[MS2] rock-salt NSc in Fm-3m: lattice constant a = 4.494 Å [observed: a = 4.502 Å (rocksalt)]